Computed values

Task: estimate the r²SCAN result for the (121) surface of Mg2SiSe4 (Pnma).
Answer: surface energy 0.43 J/m²

Task: estimate the r²SCAN result for a (100) slab of Dy3Sb5O12 (I-43m, no. 217).
Answer: surface energy 0.84 J/m²

Task: estimate the r²SCAN+rVV10 result for a (11-20) slab of Ba3V2S8 (R-3m, no. 166).
Answer: surface energy 0.48 J/m²

Q: What does r²SCAN+U give for the neutral V_{Ni} defect in NiTeO4 (P2_1/c, no. 14) (Ni-rich)?
A: The defect formation energy is 5.98 eV.